DFT results

We ran MACE-MPA-0 (machine-learned potential) on HfZr₂N₃ (P-3m1) and found that its min. optical phonon freq. at Γ (imag. as negative) is 94.48 1/cm.
We ran PBE+D3(BJ) on CdI2-type MgI2 (P-3m1) (+2.4% biaxial strain in the (0001) plane, other dimensions held) (remark: without LO-TO splitting) and found that its top zone-centre optical mode is 252 1/cm.